Simulation summary

* Si (001) (2×1 phase, H-capped elsewhere), band of the bend of CH bonded to C and Si (the 3rd highest in wavenumber of 3 such; one mode per cell) at the reacting site after the step C2H2(g) → C2H2* (at the two atoms of one dimer (bare Si and bare Si)), cell covering 2.4 square nanometres: rev-vdW-DF2 (remark: not checked against measurements; the product may have lower forms) out-of-plane IR intensity per cell 0.2 km/mol
* amorphous Si3N4 with 4.3 NH2/nm² and 4.3 NH/nm², band of the bend of NH bonded to two Si (the 3rd highest in wavenumber of 3 such; one mode per cell), cell covering 1.2 square nanometres: PBEsol (remark: not checked against measurements; one small patch, and a learned potential made the glass; rough, from few k-points) infrared intensity per cell, sum of the two in-plane polarizations 150 km/mol